{"formula": "TaW2S4Se2", "sg": "Cm, no. 8", "case": "neutral V_Se (next to 1 Ta and 2 W), 27-atom cell, chemical potentials of the pure elements", "xc": "r2SCAN+D3(BJ)", "formation enthalpy [eV]": 3.11}
{"formula": "MgIn2SnO6", "sg": "R3, no. 146", "case": "neutral V_Sn, 40-atom cell, chemical potentials of the pure elements", "xc": "SCAN", "remark": "doubtful: it includes the strain energy of another functional's geometry", "formation enthalpy [eV]": 11.32}
{"formula": "Ba2IrO4", "sg": "P4/mmm, no. 123", "case": "neutral V_O, 28-atom cell, chemical potentials of the pure elements", "xc": "DFT-r2SCAN", "remark": "not the ground state; doubtful", "formation enthalpy [eV]": 3.85}
{"formula": "ordered GaSe0.75S0.25", "sg": "Pmn21, no. 31", "case": "neutral Se_S, 32-atom cell, chemical potentials of the pure elements", "xc": "r2SCAN+D3(BJ)", "formation enthalpy [eV]": 0.28}
{"formula": "InGa5AlAs7", "sg": "R3m", "case": "neutral As vacancy (site 1 of 7), 42-atom cell, from the pure elements", "xc": "AM05", "remark": "doubtful: it includes the strain energy of another functional's geometry", "formation enthalpy [eV]": 3.15}
{"formula": "PtAgCuAl3", "sg": "Pmm2", "case": "neutral Al-on-Cu antisite, 24-atom cell, from the pure elements", "xc": "AM05", "remark": "doubtful: it includes the strain energy of another functional's geometry", "formation enthalpy [eV]": 0.23}
{"formula": "Zr6AuSn2", "sg": "P31m", "case": "neutral Au-on-Sn antisite, 27-atom cell, from the pure elements", "xc": "DFT-HSE06", "remark": "doubtful: it includes the strain energy of another functional's geometry", "formation enthalpy [eV]": 1.27}
{"formula": "Al7P2As5", "sg": "Cm", "case": "neutral As vacancy (site 4 of 5), 42-atom cell, from the pure elements", "xc": "DFT (LDA)", "remark": "doubtful: it includes the strain energy of another functional's geometry", "formation enthalpy [eV]": 4.09}
{"formula": "MnNi14As", "sg": "P4/mmm", "case": "neutral Mn-on-Ni antisite (site 2 of 5), 32-atom cell, from the pure elements", "xc": "DFT-PBEsol", "formation enthalpy [eV]": -0.29}
{"formula": "Ti3WMo2B4", "sg": "Amm2, no. 38", "case": "neutral N_i, 30-atom cell, chemical potentials of the pure elements", "xc": "DFT-HSE06", "remark": "doubtful: it includes the strain energy of another functional's geometry", "formation enthalpy [eV]": -0.16}
{"formula": "GaAl5P3As3", "sg": "Pm, no. 6", "case": "neutral Ga_Al (site 2 of 5), 24-atom cell, chemical potentials of the pure elements", "xc": "DFT-PBEsol", "formation enthalpy [eV]": 0.28}
{"formula": "Ba4SrB3N6", "sg": "Im-3m, no. 229", "case": "neutral V_Ba, 28-atom cell, chemical potentials of the pure elements", "xc": "MACE-MPA-0 (machine-learned potential)", "formation enthalpy [eV]": 1.64}
{"formula": "Cr2Co", "sg": "I4/mmm", "case": "neutral Cr vacancy, 27-atom cell, Co-rich", "xc": "DFT (LDA)", "remark": "doubtful: it includes the strain energy of another functional's geometry", "formation enthalpy [eV]": 3.03}
{"formula": "CrCo4Ga3", "sg": "P4/mmm, no. 123", "case": "neutral Co_Cr, 32-atom cell, chemical potentials of the pure elements", "xc": "DFT-PBEsol", "formation enthalpy [eV]": 0.36}
{"formula": "NbRh7", "sg": "Fm-3m", "case": "neutral Nb-on-Rh antisite (next to 12 Rh), 32-atom cell, Nb-rich", "xc": "DFT-r2SCAN", "formation enthalpy [eV]": -2.33}
{"formula": "MgAl2Se4", "sg": "I-4", "case": "neutral Se interstitial, 56-atom cell, from the pure elements", "xc": "DFT (LDA)", "remark": "doubtful: it includes the strain energy of another functional's geometry", "formation enthalpy [eV]": 1.22}